First-principles data

In2GaAs2Sb (space group P-3m1), (10-10) surface, 10.2 Å film
functional: DFT-PBEsol
surface energy: 0.44 J m-2